Compound  Symmetry  System  Method  Result  experiment
(11-20)-oriented trigonal Ga2NAs surface  P3m1  5.4 Å thick film  DFT-PBEsol  nearest-neighbor distance averaged over all atoms 2.092 Å; z_max − z_min of the slab's atomic positions 4.594 Å; shortest interatomic contact 1.847 Å  -
corundum-type In2O3  R-3c  (0001) surface, 9.6 Å film  DFT-PBE  conduction band minimum below the vacuum level 4.76 eV  In2O3 (Ia-3): electron affinity 4.45 eV